At the PET-OMat-S (machine-learned potential) level, Al2MnWO8 [Cmmm] shows a lowest optical phonon at the zone centre (negative if imaginary) of 135.9 cm⁻¹.
At the PBEsol level, the (100) Rb2VCl4Br2 surface [I4/mmm] (d_slab = 10.6 Å) shows a surface energy of 0.10 J/m².
At the PET-OMAD-S (machine-learned potential) level, the point defect P(Se) in Ba4BiSe2 [I41/amd] (1 of 8 replaced) shows a substitution energy of 1.06 eV.
At the SevenNet-l3i5 (machine-learned potential) level, the neutral point defect V(Sc) (site 2 of 2) in Sc3FeC3 [Cmcm] (28-atom supercell, referenced to the pure elements) shows a defect formation energy of 5.22 eV.
According to MS-PBEl, the point defect Pb(Mg) in magnesium acetylide (MgC2) [P42/mnm] (1 of 16 replaced) has a calculated widest gap near the Fermi level of 1.712 eV and a calculated gap between filled and empty levels of 1.712 eV.
At the r2SCAN level, the (010) RuAgO4 surface [P-1] (d_slab = 4.8 Å) shows a surface energy of 0.42 J/m².
According to HSEsol+SOC, the (11-20) ZnInAsTe surface [R3m] (d_slab = 10.7 Å) has an ionization potential of 5.38 eV.
At the PBEsol+D3(BJ) level, a (001) surface slab of CsNaZnS2 (thickness ≈ 8 Å, indices referred to the ordered cell) shows an ionization potential of 4.37 eV.
According to MACE-MPA-0 (machine-learned potential), LiZn2GaSe4 [I-42m] has an elastic constant C44 of 32.31 GPa, a Poisson's ratio (Hill average) of 0.292, a longitudinal speed of sound in a polycrystal of 4.088 km/s, a transverse speed of sound in a polycrystal of 2.218 km/s and an elastic Debye temperature of 256.1 K.
At the HSE06 level, the point defect N(O) (site 6 of 6) in SrO6Br2 [Cc] (1 of 24 replaced) (remark: doubtful) shows a calculated widest gap near the Fermi level of 2.896 eV.
At the r2SCAN level, the (110) CrCo5Al4 surface [P4/mmm] (d_slab = 4.0 Å) (remark: doubtful) shows a density of states within about 0.2 eV of the Fermi level of 0.626 states/eV per atom, a spin polarisation near the Fermi level of 20.47 % and a largest spin moment on one atom of 3.584 μB.
At the r2SCAN+D3(BJ)-ATM+SOC level, the point defect Nb(W) in Ta2W [C2/m] (1 of 12 replaced) shows a density of states within about 0.4 eV of the Fermi level of 0.978 states/eV per atom.